DFT results

KBiTe2 in R-3m by HISS => calculated direct gap Eg,dir 2.075 eV
Cu1 Ga1 Se3 Zn1(010) surface in #8, t_film = 7.9 Å by HISS => calculated direct gap Eg,dir 2.789 eV
As5 B1 Ga2 In2 in #8 by HSE => calculated direct gap Eg,dir 0.819 eV
C1 K1 N1(010) surface in #9, t_film = 6.5 Å by r²SCAN => calculated direct gap Eg,dir 5.550 eV
Ba2 Cu2 O3, (100) film, ≈13-Å-thick layer with the outermost Ba substituted by Sr, indices in the ordered crystal's lattice basis by rev-vdW-DF2 => calculated direct gap Eg,dir 1.946 eV
MgZn3Te4, (11-20) film, about 11 Å thick, with Se for the outermost Te by HISS => calculated direct gap Eg,dir 3.288 eV
As1 Ru1 Sb1(110) surface in #14, t_film = 12.4 Å by HISS+SOC (remark: doubtful) => calculated direct gap Eg,dir 0.532 eV
AlNbO4 in P2/c, (001) surface, 9.7 Å film by GGA-PBEsol => calculated direct gap Eg,dir 2.700 eV